{"compound": "wurtzite AlN with Si on 6.25% of the cation sites and compensating vacancies on 2.08% of the cation sites", "system": "(0001) film at 0% biaxial strain, one quasi-random Al44Si3N48 cell, uniform polarization reversal through the layered hexagonal structure", "method": "r2SCAN", "remark": "the same calculation in r2SCAN+rVV10 missed its lab check; real films switch at far lower fields", "intrinsic coercive field from max. dE/dP along the path, forward switching [MV/cm]": 37.6, "intrinsic coercive field from max. dE/dP along the path, backward switching [MV/cm]": 37.6}
{"compound": "atomic H adsorbed on Si-terminated C54-TiSi2(111) precovered with 1.7 C6H6 per nm²", "system": "slab cell with a surface area of 1.82 nm²", "method": "r2SCAN+rVV10//rev-vdW-DF2", "remark": "the same calculation in rev-vdW-DF2 missed its lab check on clean surfaces", "H2(g)-referenced formation energy [eV]": -0.27}
{"compound": "hydroxylated α-Al2O3(0001) surface with 15.3 bridging OH groups per nm²", "system": "C atom (in a molecule with no bond to the surface; bonded to 3 H and C; one of 6 alike) of intact adsorbed 2,2,6,6-tetramethyl-3,5-heptanedione (enol), adsorption density 0.73 nm⁻²", "method": "HSE06 ΔSCF on r2SCAN+rVV10 geometries", "remark": "its lab check passed, but had no case like this", "C 1s binding energy (referenced to the vacuum level of the adsorbate-free surface, calibrated to one measured line) [eV]": 289.75}
{"compound": "clean AlAs(001) with a c(4×4)β surface reconstruction", "system": "reaction H2S(g) → SH* + H* (dissociative adsorption) at the two atoms of one dimer (bare As and bare As), the block's centre dimer, cell area 1.28 nm²", "method": "HSE06-D3(BJ)//r2SCAN+rVV10", "remark": "not checked against measurements", "E_ads before reaction (negative = bound) [eV]": -0.28, "reaction energy relative to the separated reactants [eV]": 0.79}
{"compound": "bare Ge(100), with buckled dimers (p(2×2))", "system": "surface Ge atom (bonded to 3 Ge, and to C of the adsorbate; 0.4 Å below the adsorbate-free surface's top heavy atom) beside the adsorbed product of the step AlMe2(OiPr) → AlMe(OiPr)* + Me*, coverage 0.78 per nm²", "method": "PBEsol ΔSCF on r2SCAN+rVV10 geometries", "remark": "its lab check passed, but had no case like this; a 3p hole stands in for the 3d one; the product may have lower forms", "Ge 3d5/2 binding energy (referenced to the vacuum level of the adsorbate-free surface, calibrated to one measured line) [eV]": 33.83, "Ge 3d5/2 CLS relative to the substrate component [eV]": 0.01}
{"compound": "the reaction Ni(Me-amd)2* → Ni(Me-amd)* + Me-amd* on Al/Ni-terminated NiAl(110) precovered with 5.5 C2H5 per nm²", "system": "1.64 nm² cell, Me-amd: N,N'-dimethylacetamidinate", "method": "RPBE//rev-vdW-DF2", "remark": "the barrier may be far too high, as the path may not begin at the reactant's lowest pose; counts from the reactant's rearranged layer; the top may be too high, as its layer is in a higher form than the reactant's; the search may have missed a lower arrangement of the layer; the barrier may be far too high, as the top wasn't joined to the reactant; getting through the layer probably has a higher barrier; no saddle, as the path falls straight to the products", "peak energy of the proposed reaction pathway with respect to the gaseous reactant [eV]": 4.64}
{"compound": "beta-gallium oxide", "system": "N atom occupying an O lattice site paired with a Li interstitial (N_O–Li_i), charge +1, spin 1/2, on the O site with 3 Ga at a mean 1.87 Å, about C1 symmetry, nucleus: Ga with 4 O at 1.82 to 1.88 Å, 3.41 Å from the atom with the most spin", "method": "r2SCAN on HSE06 geometries", "⁶⁹Ga quadrupolar coupling constant C_Q [MHz]": 17.2, "N↑ − N↓ in the atom's Voronoi cell [electrons]": -0.001}
{"compound": "ZrF4 in the amorphous phase", "system": "reaction Zr* + 4 F* + 2 PMe3(g) → Zr vacancy + ZrF4(PMe3)2(g) at a top Zr atom (originally bonded to 6 F), 1.39 nm² slab cell", "method": "r2SCAN+rVV10", "remark": "not checked against measurements; one site of one small amorphous model", "ΔE_rxn per atom removed (overall reaction) [eV]": 1.31}
{"compound": "non-crystalline In–Ga–Zn oxide with [In]:[Ga]:[Zn] = 2:3:1", "system": "mean spectrum of 8 random O atoms, pristine, quenched model 2, 1 eV broadening, energies calibrated against the measured ZnO peak", "method": "LAK with a full core hole on r2SCAN geometries", "remark": "such values missed their lab check; a learned potential made the glass", "photon energy at which the O K-edge absorption cross section first reaches 0.25 Mb [eV]": 532.04, "spectral centroid E_c of the oxygen K-edge absorption in the range 528 to 548 eV [eV]": 538.50, "1st peak energy in O K-XANES (of 2 peaks) [eV]": 534.0, "energy position of oxygen K-edge XANES peak 2 of 2 [eV]": 537.6}
{"compound": "ferroelectric Pca2_1 Hf0.5Zr0.5O2(001) film sandwiched between Mo(110) electrodes under short-circuit conditions", "system": "8 cation layers, chemically ordered alloy, body-centered cubic Mo strained into lattice match with the film, sharp-interface monodomain model, P relative to Fm-3m fluorite, top-interface F excess of 1/2 per terminating cation, polarized from bottom to top", "method": "LDA on r2SCAN+rVV10 geometries", "remark": "not checked against measurements", "electric field across the film thickness (negative when opposing the polarisation) [MV/cm]": 1.4}
{"compound": "(110)-oriented CuBr surface", "system": "reaction Cu* + TMEDA(g) → Cu(TMEDA)* (TMEDA = tetramethylethylenediamine) at a top Cu atom (originally bonded to 3 Br), 1.78 nm² slab cell", "method": "HSE06-D3(BJ)//r2SCAN+rVV10", "remark": "not checked against measurements; the whole slab distorted, so it may not be the real surface", "reaction energy of the ligand's uptake [eV]": -1.22}
{"compound": "non-crystalline In–Ga–Zn oxide with [In]:[Ga]:[Zn] = 1:1:4", "system": "defect-free, melt-quenched sample 5", "method": "r2SCAN ΔSCF", "remark": "such values missed their lab check; a learned potential made the glass", "change in the average core-level separation E_b(O 1s) − E_b(In 3d) compared with the In2O3 crystal [eV]": 0.17, "change in mean [BE(O 1s) − BE(Ga 2p)] vs. crystalline β-Ga2O3 [eV]": -0.14, "change in the average core-level separation E_b(O 1s) − E_b(Zn 2p) compared with the ZnO crystal [eV]": -0.27}
{"compound": "AlTi2C", "space_group": "P63/mmc, No. 194", "system": "Sn atom occupying a Ti lattice site (Sn_Ti)", "method": "RPBE on r2SCAN geometries", "remark": "not checked against measurements", "heat of solution of tin (references: bulk Sn and bulk Ti) [eV]": 3.44}
{"compound": "the reaction Mo(CH2CHCH2)4* → Mo(CH2CHCH2)3(CH2CHCH)* + H* on Mo(110) precovered with 11.4 H per nm²", "system": "1.75 nm² cell", "method": "rev-vdW-DF2", "remark": "this method missed its lab check on clean surfaces' barriers; it binds differently on the clean surface", "change in transition-state energy from the clean surface, with both energies relative to the gas [eV]": 0.68}
{"compound": "amorphous SiO2 surface bearing 1.4 free OH groups per square nanometer", "system": "etch step (*O)3Si(OH) + H2O(g) → (*O)2Si(OH)2 + *OH (H2O breaking the Si-O back bond, with a neighbouring group of the surface as the proton's relay), initial d(Si-O) = 1.62, 1.63, 1.65, 1.66 Å at the reacting Si, 1.63 Å bond broken, cell area 1.45 nm²", "method": "r2SCAN+rVV10", "remark": "one patch of a glass that a learned potential made; one site of one small amorphous model; the surface is metastable, as it has a lower form", "energy of the highest occupied state of the initial slab, referenced to vacuum [eV]": -8.00, "vacuum-referenced lowest unoccupied eigenvalue of the slab prior to the step [eV]": -2.21}
{"compound": "(0001)-oriented β-Si3N4 with 6.0 NH2 and 6.0 NH surface species per nm²", "system": "band of the antisymmetric N-H stretch of weakly hydrogen-bonded NH2 bonded to Si (2 modes per cell) at the reacting site after the step N-MoF5* + NH3 → N-MoF4(NH2)* + HF (earlier: MoF6 binds at N-H and loses F as HF; one surface proton had also moved), 1.5 nm² per periodic cell", "method": "rev-vdW-DF2", "remark": "not checked against measurements; the product may have lower forms", "absolute IR intensity A per cell (E-field perpendicular to the surface) [km/mol]": 8.7}
{"compound": "the reaction CH3N(CH2)CH2* → CH2N(CH2)CH2* + H* on Al/Cu-terminated η2-CuAl(001) (axes b < c < a)", "method": "harmonic transition-state theory on r2SCAN+rVV10//rev-vdW-DF2", "remark": "the same calculation in rev-vdW-DF2 missed its lab check on barriers", "log10 k_fwd (s⁻¹) at 200 °C": -1.0, "log10 k_fwd (s⁻¹) at 300 °C": 1.5, "log10 k_fwd (s⁻¹) at 400 °C": 3.3, "base-10 logarithm of the per-site reverse rate constant in s⁻¹ at 300 °C and unit coverages": 7.2}
{"compound": "tungsten", "space_group": "Im-3m, No. 229", "system": "periodically ordered alloy containing 1 Mn_W per 16 W lattice sites, W15Mn cell in Pm-3m, no net charge, uniaxial-stress tension in [100], other stress components zero", "method": "r2SCAN", "remark": "not checked against measurements; earlier instabilities weren't tested", "theoretical tensile strength, taken at the first true-stress peak [GPa]": 29.4, "engineering strain at the peak of the tensile stress–strain curve [%]": 15, "change in ideal tensile strength relative to the pure host [%]": -9.0}
{"compound": "monoclinic ZrO2", "space_group": "P21/c", "system": "Ga on Zr's site next to Hf on Zr's site, charge 0, spin 1/2, about C1 symmetry, nucleus: O with 3 Zr at 2.05 to 2.21 Å, 2.72 Å from the atom with the most spin", "method": "PBEsol on HSE06 geometries", "remark": "a lower, rearranged state exists", "a_iso(¹⁷O) [MHz]": -7.41, "¹⁷O anisotropic hfi parameter (A∥ − a)/2 [MHz]": -13.0, "N↑ − N↓ in the atom's Voronoi cell [electrons]": 0.083}
{"compound": "bare tetragonal SrTiO3(001), SrO-ended", "system": "ordered monolayer of the alcohol C4H10O (R-OH → RO* + H*, R = butyl, H* on a surface anion), 3.3 molecules per nm², 1 per cell", "method": "rev-vdW-DF2", "remark": "not checked against measurements", "SAM formation energy per molecule vs the unfunctionalized surface and gas-phase precursor (negative if exothermic) [eV]": -1.59, "area-normalized reaction energy with respect to the uncoated substrate and the vapor (negative values favorable) [eV/nm²]": -5.3}
{"compound": "gallium nitride", "system": "Cd atom occupying a Ga lattice site paired with a F atom occupying a N lattice site (Cd_Ga–F_N), charge 0, spin 1/2, about C1 symmetry, nucleus: N with 4 Ga at 1.93 to 1.95 Å, 1.94 Å from the atom with the most spin, the lower in isotropic coupling's size of 2 such", "method": "r2SCAN on HSE06 geometries", "remark": "this charge is never the stable one", "quadrupolar coupling constant C_Q for nitrogen-14 [MHz]": -0.22, "N↑ − N↓ in the atom's Voronoi cell [electrons]": 0.070}
{"compound": "amorphous InGaZnO4 with a surface OH density of 6.9 nm⁻²", "system": "band of the symmetric C-H stretch of CH3 bonded to Si (the higher in wavenumber of 2 such; one mode per cell) at the reacting site after the step O-H* + O-SiMe2(NMe2)* → (O)2SiMe2* + HNMe2 (earlier: SiMe2(NMe2)2 binds at O-H and loses NMe2 as HNMe2), 1.2 nm² per periodic cell", "method": "PBEsol", "remark": "not checked against measurements; one small patch, and a learned potential made the glass; the product may have lower forms; rough, from few k-points", "absolute IR intensity A per cell (E ∥ surface, both directions summed) [km/mol]": 0.4}
{"compound": "monoclinic HfO2", "space_group": "P21/c", "system": "Mg on Hf's site next to S on O's site, charge 0, on the O site with 3 Hf at 2.04 to 2.14 Å", "method": "r2SCAN", "average Bader charge of 2 O atoms 3.2 Å from the defect center (lower-valued of 2 types at that distance) [e]": -1.35, "partial charge q from Bader analysis of one O atom 3.2 Å away from the defect center, the higher in signed value of 2 types there [e]": -1.30, "net Bader charge of one oxygen atom located 3.3 Å from the centre of the defect [e]": -1.31, "net Bader charge of one hafnium atom located 3.4 Å from the centre of the defect [e]": 2.60, "net Bader charge of one oxygen atom located 3.4 Å from the centre of the defect [e]": -1.28, "net Bader charge of one oxygen atom located 3.6 Å from the centre of the defect [e]": -1.38}
{"compound": "copper dialuminide", "space_group": "I4/mcm, No. 140", "system": "freestanding 0.75 nm (101) film, 12 atomic planes, both surfaces ending in Al 0.34 Å above the adjacent Cu plane as cut, ordered F overlayer adsorbed on the upper surface at a coverage of 4.3 atoms nm⁻²", "method": "r2SCAN", "remark": "this method missed its lab check on elements' work functions", "WF (avg. of top and bottom faces) [eV]": 4.91}
{"compound": "aluminum nitride", "system": "Li atom occupying an Al lattice site paired with a missing N atom (Li_Al–V_N), charge +1, atom: N with 3 Al at 1.81 to 1.84 Å and 1 Li at 1.92 Å, 1.9 Å from the defect", "method": "PBEsol ΔSCF on r2SCAN geometries", "remark": "such values missed their lab check", "N 1s core-level shift relative to the perfect crystal [eV]": -0.79}
{"compound": "O at an interstitial site in amorphous Ga-Zn oxide (Ga:Zn = 1:1 at. ratio)", "system": "site stable as a peroxide at charge 0, O coordinated by Ga (1.92 Å) and Ga (1.93 Å), its partner O by Zn (2.04 Å) and Zn (2.13 Å)", "method": "HISS", "remark": "a learned potential made the glass; not checked against measurements, and a related check on crystals missed; one site in one model; may include the glass's own relaxation; includes a lasting rearrangement of the glass", "charge-state transition level (2−/0) under the CBM [eV]": 1.88, "charge-state transition level (2−/0) referenced to the VBM [eV]": 1.88}
{"compound": "chlorine-passivated Si0.5Ge0.5(100)-2×1 surface (one Cl on each dimer atom)", "system": "C atom (in CH3AlCl; bonded to 3 H and Al) of reacted AlMe2Cl (split into CH3AlCl2 (with Cl from the slab, on Cl) and CH3 (on Si)), adsorption density 0.82 nm⁻²", "method": "r2SCAN ΔSCF on r2SCAN+rVV10 geometries", "remark": "its lab check passed, but had no case like this; one random arrangement of the alloy; other products may be lower", "C 1s binding energy (referenced to the vacuum level of the adsorbate-free surface, calibrated to one measured line) [eV]": 288.65}
{"compound": "step with initial state cyclo[C(C)CHCHCHCH]* and final state CHCHCHCHCC* on Rh (100)", "method": "RPBE//rev-vdW-DF2", "activation barrier relative to the adsorbed reactant [eV]": 0.82}
{"compound": "N-covered CoSi2(111), Si-Co-Si trilayer terminated (8.2 N per nm², starting from the bare surface)", "system": "reaction 1/2 N2(g) → N(surface), 1.10 nm² slab cell", "method": "r2SCAN+rVV10", "remark": "not checked against measurements; a rebuilt layer, which a real surface needn't reach", "average reaction energy from zero to this coverage [eV]": -1.14, "incremental reaction energy, averaged from 3.6 per nm² up to this coverage [eV]": -1.65}
{"compound": "anatase TiO2:H (I41/amd) with H_O on 1.56% of O sites, 9.1×10²⁰ cm⁻³", "system": "neutral dopants in a periodic supercell, undoped r2SCAN lattice parameters, without SOC", "method": "r2SCAN", "remark": "not checked against measurements", "Fermi level relative to the conduction band minimum of the undoped host at the same electron concentration with a jellium background [eV]": 0.317}
{"compound": "In-Ga-O in the amorphous phase (In:Ga at. ratio 1:2)", "system": "Ga atom (bonded to 5 O; 3.52 Å from the defect) at interstitial H (charge -1; as H on metal; nearest metals In at 1.8 Å, Ga at 1.9 Å, Ga at 2.6 Å, In at 2.7 Å and Ga at 3.2 Å)", "method": "r2SCAN", "remark": "such values missed their lab check; a learned potential made the glass; usually not the lowest form at this charge", "⁷¹Ga quadrupole coupling constant (C_Q) [MHz]": -10.8, "electric-field-gradient (EFG) asymmetry η": 0.44}
{"compound": "the aqueous equilibrium [Cu(C6H5N3)(H2O)5]²⁺ + C6H5N3 ⇌ [Cu(C6H5N3)2(H2O)4]²⁺ + H2O", "system": "ligand, in any protonation state: benzotriazole", "method": "PBE0-D3(BJ)/SMD//B3LYP-D4 with 12 explicit outer waters", "remark": "the same calculation in ωB97M-V/SMD missed its lab check; the method's mean absolute error on like measurements is 3.3 log units", "log₁₀ K_bind (25 °C)": 2.7}